{"compound": "orthorhombic intermetallic RuSn3Pb5", "space_group": "Amm2, orthorhombic", "method": "GGA-PBEsol", "remark": "doubtful: the cell and its end members may not have kept one structure", "energy of mixing from RuSn8 and RuPb8 in the P-62m structure [meV/atom]": 18.11}